Simulation summary

Q: What does PBE give for LuOBiS2 in P4/nmm (remark: doubtful: it includes the strain energy of another functional's geometry)?
A: The E_f is -1.6 eV/atom.

Q: What does PBE give for Cu2InAlO4 in P-3m1 (+3.6% uniaxial strain parallel to [1-100])?
A: The unit-cell parameter a is 3.185 Å, the lattice parameter c is 11.58 Å, the volumetric mass density is 5.569 g cm⁻³, the mean NN distance is 1.913 Å, the shortest O–neighbor distance in the first coordination shell is 1.857 Å and the maximum first-shell bond length around oxygen is 2.097 Å.

Task: estimate the PET-OMAD-S (machine-learned potential) result for AuCuSn2 in C2/m (remark: without LO-TO splitting).
Answer: highest phonon wavenumber at q = 0 (without LO–TO splitting) 214 cm^-1

Q: What does PBE give for hexagonal close-packed Li (remark: without LO-TO splitting)?
A: The highest phonon wavenumber at q = 0 (without LO–TO splitting) is 318 cm^-1.

Task: estimate the r2SCAN result for CsPbBr3 in I4/mcm (remark: doubtful: it includes the strain energy of another functional's geometry).
Answer: E_f -1.6 eV/atom

Q: What does EAM (force field) give for PtAu in P4/mmm (remark: doubtful: it relaxed to a cell whose proportions differ from the given one's by over 8%)?
A: The isotropic shear modulus μ (Hill approximation) is 37.14 GPa, the E_Hill is 105.4 GPa, the elastic stiffness constant C11 is 252.9 GPa, the elastic stiffness constant C12 is 175.1 GPa, the elastic stiffness constant C13 is 211.8 GPa and the elastic stiffness constant C33 is 267.5 GPa.

Q: What does LDA give for TiF2Cl2 in Cmmm (under biaxial strain of -1% in the (010) plane)?
A: The calculated band-gap energy is 1.0 eV.

Task: estimate the PBE+D3(BJ) result for Ti2S3Te in P3m1 (under biaxial strain of -2% in the (0001) plane).
Answer: density of states within about 0.2 eV of the Fermi energy 0.719 states/eV per atom, E(ε) − E(0) 8.748 meV atom⁻¹ and ⟨σ_∥⟩ (tension positive) -3.130 GPa

Task: estimate the PBEsol result for Ge5Si in P3m1 (at a pressure of 0.5 GPa).
Answer: volume strain ε_V -0.669 %

Q: What does PET-OMat-S+D3(BJ) (machine-learned potential) give for BiSbTe3 in Cm (Cm order with 48% unlike pairs)?
A: The E_f is -0.2 eV/atom.

Task: estimate the PBEsol result for RbLiTa2O6 in Fm-3m.
Answer: Voigt-Reuss-Hill Poisson ratio ν_VRH 0.251, isotropic aggregate V_P 7.137 km/s, transverse acoustic velocity v_T in polycrystalline form 4.114 km/s and Debye temperature derived from elastic moduli 584.0 K

Experiment gives CoPd (phase not stated) a saturation moment per atom of 1.16 μB.
Q: What does PBEsol give for CoPd in R-3m?
A: The net magnetization is 1.1 μB per atom.

Q: What does r2SCAN give for RhSbCo2O6 in R3?
A: The net magnetization is 0.0 μB per atom.

Task: estimate the PBE+D3 result for Al2CS in R3m (under biaxial strain of -3.6% in the (0001) plane) (remark: doubtful).
Answer: hole conductivity effective mass (directional harmonic mean) 0.513 m₀

Q: What does WC give for HfSi2 in Immm (remark: doubtful: it includes the strain energy of another functional's geometry)?
A: The E − E(Fddd) is 181.1 meV atom⁻¹.

Q: What does revPBE+D3(BJ) give for L12 AuAg3 in Pm-3m (remark: doubtful: it includes the strain energy of another functional's geometry)?
A: The E − E(R-3m) is -20.36 meV atom⁻¹.